Calculated properties

Li2Pt3Sb2 (No. 160) by DFT-r2SCAN -> ρλ along the worst axis 16.1 ×10⁻¹⁶ Ω m²
Y2Ti4In3C3 (C2/c) by DFT-r2SCAN -> ρλ along the worst axis 99.9 ×10⁻¹⁶ Ω m²
Ta2CrPt9 (No. 123) by DFT-r2SCAN -> ρλ along the worst axis 50.3 ×10⁻¹⁶ Ω m², transport spin polarisation 32 %
ordered BaPd3Sn0.5Si0.5 (No. 12) by DFT-r2SCAN -> ρλ along the worst axis 25.8 ×10⁻¹⁶ Ω m²